Simulation summary

RuSe2 [C2/m] | LDA (remark: doubtful: it includes the strain energy of another functional's geometry) | enthalpy of formation -0.3 eV per atom; vs experiment: RuSe2 (Pa-3): formation enthalpy = -38.6 kcal/mol (298 K)
Ba2InMg6 [C2/m] | PBEsol | enthalpy of formation -0.1 eV per atom
Co2NiPd [P-6m2] | HSE06 (remark: doubtful: it includes the strain energy of another functional's geometry) | enthalpy of formation -0.1 eV per atom
Cl4Cu2Zn [I-42m] | PBEsol | enthalpy of formation -0.8 eV per atom
Nb2O5 [Pmmn] | r²SCAN+rVV10 | enthalpy of formation -2.9 eV per atom; vs experiment: Nb2O5 (phase not stated): formation enthalpy = -1905 kJ/mol (298 K)
Mg5Zn [R32] | LDA (remark: doubtful: it includes the strain energy of another functional's geometry) | enthalpy of formation 0.0 eV per atom
Pd2ScZn3 [P6/mmm] | PET-MAD-S 1.6 (machine-learned potential) | enthalpy of formation -0.6 eV per atom
In6S2Se3Te [Cm] | PET-OMAD-S+D3(BJ) (machine-learned potential) | enthalpy of formation -0.4 eV per atom
Cs2SrSnGeSe4 [Cm] | LDA (remark: doubtful: it includes the strain energy of another functional's geometry) | enthalpy of formation -1.1 eV per atom
Zr8AlIn3 [Imm2] | N12 | enthalpy of formation -0.3 eV per atom
F2O6P2Te [P-3], 2D sheet, 1 layer | SevenNet-l3i5+D3(BJ) (machine-learned potential) | enthalpy of formation -1.9 eV per atom
Co3In2Ni3 [Fmmm] | MS0 (remark: doubtful: it includes the strain energy of another functional's geometry) | enthalpy of formation 0.0 eV per atom
Ca3In3Mg2 [Immm] | r2SCAN | enthalpy of formation -0.4 eV per atom
Al4BGaP6 [Cm] | PBEsol+D3(BJ) (remark: doubtful: it includes the strain energy of another functional's geometry) | enthalpy of formation -0.4 eV per atom
BaRh2Zn2 [I4/mmm] | r²SCAN+SOC (remark: doubtful: it includes the strain energy of another functional's geometry) | enthalpy of formation -0.3 eV per atom
Zr4C2O [C2/m] | PBEsol | enthalpy of formation -1.4 eV per atom
Sn4Y3 [Cmcm] | PBEsol | enthalpy of formation -0.8 eV per atom
MoSiV [P-62m] | r2SCAN | enthalpy of formation -0.4 eV per atom
AlAs3GaIn2N [Aem2] | TM (remark: doubtful: it includes the strain energy of another functional's geometry) | enthalpy of formation -0.2 eV per atom
Nb6IrAu [Pm-3] | PBEsol | enthalpy of formation -0.3 eV per atom
RbCuTe3 [C2/c] | PET-OMAD-S (machine-learned potential) (remark: doubtful: it relaxed to a cell whose proportions differ from the given one's by over 8%) | enthalpy of formation -0.3 eV per atom
CoSSeTi3Zr3 [P-6] | PBEsol | enthalpy of formation -0.9 eV per atom
LaScGa2 [P4/mmm] | PBEsol | enthalpy of formation -0.6 eV per atom
MgZr3Ir2NiGa2 [Amm2] | TM (remark: doubtful: it includes the strain energy of another functional's geometry) | enthalpy of formation -0.7 eV per atom
Ag2GeMgSe4 [I-4] | r2SCAN | enthalpy of formation -0.6 eV per atom
S2Sb [C2/m] | r²SCAN+D3(BJ) | enthalpy of formation -0.3 eV per atom
ordered CdAs0.75P1.25 [P1] | PBEsol | enthalpy of formation -0.1 eV per atom
Al2O6SrTi [C2/c] | TM (remark: doubtful: it includes the strain energy of another functional's geometry) | enthalpy of formation -3.1 eV per atom
BeAg2SnTe4 [I-4] | PBEsol | enthalpy of formation -0.1 eV per atom
ordered Cs2MgSn0.5Si0.5 [Amm2] | BEEF-vdW | enthalpy of formation -0.1 eV per atom
CaPd2Sn [P63/mmc] | SevenNet-0 (machine-learned potential) | enthalpy of formation -0.8 eV per atom
ordered BiAsSe2Te0.75S0.25 [Pm] | MACE-MPA-0+D3(BJ) (machine-learned potential) | enthalpy of formation -0.2 eV per atom